Computed values

r2SCAN meta-GGA run on monoclinic NbCo intermetallic [No. 10] finished: mean bond length between the Co site and its 12 nearest neighbours = 2.696 Å
PBE0 run on monoclinic SiGeS4 [No. 4] finished: theoretical band gap = 4.38 eV
r2SCAN meta-GGA run on orthorhombic Si3Se4 [No. 55], +0.8% uniaxial strain parallel to [010] finished: strain energy = 1.801 meV atom⁻¹, uniaxial stress σ (positive in tension) = -0.925 GPa
r2SCAN meta-GGA run on trigonal sodium iridium selenide (NaIrSe2) [No. 164] finished: theoretical lowest direct bandgap = 1.261 eV
MS1 run on Ba4SnP [P4/mmm], on the lattice of Sr4SnP finished: mean density of states in a window of roughly ±0.2 eV centred on E_F = 0.625 states/eV per atom
r2SCAN meta-GGA run on rhombohedral cesium potassium lanthanum iodide (CsK2LaI6) [No. 146] finished: theoretical band gap = 3.67 eV
r2SCAN meta-GGA run on cubic lithium copper titanium telluride (LiCu3TiTe4) [No. 215], +4.5% biaxial strain parallel to (111), zero out-of-plane strain finished: total (electronic + ionic) dielectric constant = 9.8
GAM run on monoclinic lithium thallium indium iodide (Li2TlInI4) [No. 10] (remark: doubtful: it includes the strain energy of another functional's geometry) finished: ΔH_f = -0.89 eV/atom
AM05 run on rhombohedral lanthanum iridium oxide (La6IrO12) [No. 148] finished: total magnetic moment per atom = 0.16 μB per atom
r2SCAN meta-GGA run on tetragonal In6ZnGeN8 [No. 111] (remark: without LO-TO splitting) finished: top zone-centre optical mode = 672 cm⁻¹
DD-r2SCANH run on monoclinic barium calcium tin sulfide (Ba3Ca2SnS6) [No. 5] finished: theoretical lowest direct bandgap = 3.361 eV
MS-PBEl run on trigonal Ti3WAl2 intermetallic [No. 164] finished: mean density of states in a window of roughly ±0.2 eV centred on E_F = 0.379 states/eV per atom
rVV10 run on rhombohedral zirconium tin telluride (ZrSn2Te6) [No. 148] (remark: doubtful: it relaxed to a cell whose proportions differ from the given one's by over 8%) finished: bulk modulus B_0 = 37 GPa
MACE-MPA-0 (machine-learned potential) run on tetragonal YCoBN [No. 129] finished: ΔH_f = -1.15 eV/atom
MACE-MPA-0 (machine-learned potential) run on monoclinic potassium silver zinc oxide (KAgZn3O4) [No. 8], ε_biax = +0.8% in the (010) plane finished: lowest q = 0 optical phonon frequency ν_opt (minus sign if imaginary) = 39.68 cm⁻¹
r2SCAN+SOC run on V2In [I4/mmm], -1% biaxial strain in the (001) plane finished: mean atomic volume = 15.7 Å³/atom